Computed values

cubic Hg1 Te1 [F-43m], As substituting for Te, sublattice concentration 1/16 by LDA → theoretical gap between filled and empty levels 0.000 eV